Σ5(210) rhodium grain boundary with co-segregated interstitial phosphorus (site 1) and interstitial silicon (site 2) | PET-MAD (a learned potential) | E_seg per defect: -1.38 eV | grain boundary energy: -1.36 J m⁻² | excess volume: 1.73 Å
Σ11(332) grain boundary in Cu, second form, with C in hole 1 and C in hole 2 | PET-MAD (a learned potential) | E_seg per defect: -0.372 eV | grain boundary energy: 0.464 J m⁻² | excess volume: 0.428 Å
Σ11(332) grain boundary in Cu with S in hole 2 and its roomy atom taken out and its tight atom taken out | PET-MAD (a learned potential) | E_seg per defect: -0.771 eV | excess volume: 0.804 Å
(134) Σ13 coincidence-site-lattice boundary of molybdenum with an interstitial oxygen atom in hole 2 | PET-MAD (a learned potential) | E_seg per defect: -2.53 eV | grain boundary energy: 0.14 J m⁻² | excess volume: 0.356 Å
Ru (21-30) GB + O interstitial (site #1) | PET-MAD (a learned potential) | E_seg per defect: -1.69 eV | grain boundary energy: 0.62 J m⁻² | excess volume: 0.366 Å
a (10-13) grain boundary in Ru with S in hole 1 and O in hole 3 | PET-MAD (a learned potential) | E_seg per defect: -1.11 eV | grain boundary energy: -0.978 J m⁻² | excess volume: 0.959 Å
a (10-13) grain boundary in Ru with its tight atom taken out | r2SCAN (relaxing) | E_seg per defect: -0.928 eV | grain boundary energy: 2.22 J m⁻² | excess volume: 0.525 Å | specific GB resistivity γ: 0.5756 fΩ m²
Mo Σ9(114) grain boundary with a vacancy at the tight site | PET-MAD (a learned potential) | E_seg per defect: -2.63 eV | excess volume: 0.226 Å
Σ9(221) CSL boundary in Rh with S inserted interstitially at site 1 | PET-MAD (a learned potential) | E_seg per defect: -1.33 eV | excess volume: 0.649 Å
Cu Σ11(113) grain boundary with O at interstitial sites 1 and 2 (2-fold supercell) | r2SCAN (on a learned potential's structure, mesh ang: 32) | E_seg per defect: -0.774 eV | grain boundary energy: -0.811 J m⁻²
Σ3(111) W GB with S inserted in cavity 1 | PET-MAD (a learned potential) | E_seg per defect: -3.11 eV | excess volume: 0.917 Å
a Σ11(113) grain boundary in Co with N in hole 1 | PET-OMATPES (a learned potential) | E_seg per defect: -0.17 eV | grain boundary energy: 0.314 J m⁻² | excess volume: 0.416 Å
Σ9(114) CSL boundary in Co with S inserted interstitially at site 1 | PET-OMATPES (a learned potential) | E_seg per defect: -0.724 eV | grain boundary energy: 0.676 J m⁻² | excess volume: 0.534 Å
a (11-23) grain boundary in Ru with S in hole 2 and S for its tight atom | PET-MAD (a learned potential) | E_seg per defect: -0.947 eV | excess volume: 1.05 Å
Σ11(113) iridium grain boundary containing interstitial sulfur at position 1 in a 2-fold supercell | PET-MAD (a learned potential) | E_seg per defect: -0.463 eV | grain boundary energy: 0.15 J m⁻² | excess volume: 1.03 Å
Σ13(510) grain boundary in Co, second form, with S in hole 1 and B in hole 2 | PET-OMATPES (a learned potential) | E_seg per defect: -1.76 eV | grain boundary energy: -0.23 J m⁻² | excess volume: 0.527 Å
Ru (20-23) GB + F interstitial (site #2) | PET-MAD (a learned potential) | E_seg per defect: -1.70 eV | grain boundary energy: 0.618 J m⁻² | excess volume: 0.618 Å
Σ3(112) grain boundary in Mo with O in hole 1 and O in hole 2 and S for its tight atom, in a 2-fold cell | r2SCAN (relaxing) | E_seg per defect: -1.31 eV | grain boundary energy: -1.99 J m⁻² | excess volume: 1.10 Å
Σ19(116) grain boundary in Cu with C in hole 1 and S in hole 2 and C for its roomy atom and S for its tight atom | PET-MAD (a learned potential) | E_seg per defect: -0.556 eV | grain boundary energy: -0.119 J m⁻² | excess volume: 1.51 Å
Rh Σ11(113) with N_i at GB site 1 | r2SCAN | E_seg per defect: -0.0609 eV | grain boundary energy: 0.42 J m⁻² | excess volume: 0.580 Å
Σ5(310) tilt boundary in molybdenum with carbon both occupying interstice 3 and replacing the large-volume host atom, and oxygen replacing the small-volume host atom | PET-MAD (a learned potential) | E_seg per defect: -0.954 eV | excess volume: 1.67 Å
Σ5(210) rhodium grain boundary with sulfur segregated to interstitial site 1 and silicon to the compressed substitutional site | r2SCAN (on a learned potential's structure, coarse mesh) | E_seg per defect: -1.17 eV | grain boundary energy: -0.856 J m⁻²
Σ = 17 (410) CSL boundary in molybdenum whose loose site and tight site are each occupied by a substitutional sulfur impurity | PET-MAD (a learned potential) | E_seg per defect: -1.73 eV | grain boundary energy: 0.497 J m⁻² | excess volume: 1.02 Å
Σ19(116) grain boundary in Mo (structure 2) with C at interstitial site 1 | r2SCAN | E_seg per defect: -1.50 eV | grain boundary energy: 1.43 J m⁻² | excess volume: 0.303 Å | specific GB resistivity γ: 0.918 fΩ m²
a Σ5(310) grain boundary in Mo with S in hole 1 and C for its tight atom | PET-MAD (a learned potential) | E_seg per defect: -1.55 eV | grain boundary energy: -1.52 J m⁻² | excess volume: 1.37 Å
Ru (20-23) GB + B interstitial (site #1) | PET-MAD (a learned potential) | E_seg per defect: -2.05 eV | grain boundary energy: 0.433 J m⁻² | excess volume: 0.338 Å
a (20-23) grain boundary in Ru with C in hole 3 and S for its roomy atom and its tight atom taken out | r2SCAN | E_seg per defect: -1.59 eV | grain boundary energy: 0.718 J m⁻² | excess volume: 0.873 Å
Ir Σ11(113) with Si_i at GB site 1 | PET-MAD (a learned potential) | E_seg per defect: -0.403 eV | grain boundary energy: -0.0699 J m⁻² | excess volume: 1.03 Å
Ir Σ27(115) GB with Cl segregated to the small-volume substitutional site | PET-MAD (a learned potential) | E_seg per defect: -1.03 eV | excess volume: 0.717 Å
a Σ17(530) grain boundary in W, second form, with B in hole 1 and C in hole 2 | r2SCAN (on a learned potential's structure, mesh ang: 32) | E_seg per defect: -3.67 eV | grain boundary energy: -1.10 J m⁻²
Σ7 (123) boundary in tungsten with fluorine occupying interstitial position 2 | PET-MAD (a learned potential) | E_seg per defect: -3.78 eV | excess volume: 0.635 Å
Σ3(112) GB of Ir with H_i at site 1 and Si_Ir at the tight site | r2SCAN | E_seg per defect: -0.384 eV | excess volume: 1.02 Å | specific GB resistivity γ: 0.8767 fΩ m²